DFT (r2SCAN) predicts that an ordered alloy with Si on 1 of 8 Ga sites in GaAs [No. 216] (electrically neutral F-43m cell of Ga7SiAs8, tensile test along [111], fully relaxed apart from the imposed strain) has a smallest gallium–arsenic separation at maximum stress between atoms that were neighbours at zero strain of 2.45 Å, a longest Ga-As distance at maximum stress among pairs that are neighbours in the undeformed lattice of 2.95 Å, a smallest silicon–arsenic separation at maximum stress between atoms that were neighbours at zero strain of 2.42 Å and a longest Si-As distance at maximum stress among pairs that are neighbours in the undeformed lattice of 2.89 Å.